crystal, system, method, remark, ¹⁷O NMR quadrupolar coupling parameter C_Q [MHz], η (EFG)
amorphous InGaZnO₄ with a low mass density of 5.24 g cm⁻³, "O atom (bonded to 2 Ga and 1 Zn; 2.50 Å from the defect) at interstitial H (charge +1; as a hydroxyl; nearest metals In at 2.6 Å, Zn at 2.7 Å, Zn at 2.7 Å, Zn at 2.7 Å and Ga at 3.3 Å)", DFT-r2SCAN, such values missed their lab check; a learned potential made the glass, 4.61, 0.63